- intermetallic Sc3Pd2Zn (P4/mmm): r²SCAN electrons per atom (filled shells, Sc 3d) 1.9, band centre from the Fermi level (filled shells, Sc 3d) -2.10 eV, electrons per atom (filled shells, Pd 4d) 9.3, band centre from the Fermi level (filled shells, Pd 4d) -3.70 eV, electrons per atom (filled shells, Zn 3d) 9.9, band centre from the Fermi level (filled shells, Zn 3d) -7.30 eV
- La5GaBi2 (Pbam): r²SCAN+rVV10 electrons per atom (filled shells, La 5d) 2.1, band centre from the Fermi level (filled shells, La 5d) -1.61 eV, electrons per atom (filled shells, La 4f) 0.1, band centre from the Fermi level (filled shells, La 4f) -1.35 eV, electrons per atom (filled shells, Ga 4s) 1.2, band centre from the Fermi level (filled shells, Ga 4s) -5.72 eV
- PdC10N2H10Cl6 (P-1): r²SCAN+rVV10 electrons per atom (filled shells, C 2p) 2.6, band centre from the valence band top (filled shells, C 2p) -5.74 eV, electrons per atom (filled shells, Cl 3p) 5.4, band centre from the valence band top (filled shells, Cl 3p) -2.48 eV
- cesium cadmium scandium selenide (CsCdScSe3) (P21/m): r²SCAN+rVV10 electrons per atom (filled shells, Cs 5p) 6.0, band centre from the valence band top (filled shells, Cs 5p) -8.16 eV, electrons per atom (filled shells, Cd 4d) 10, band centre from the valence band top (filled shells, Cd 4d) -8.32 eV, electrons per atom (filled shells, Sc 3d) 1.6, electrons per atom (filled shells, Se 4p) 5.0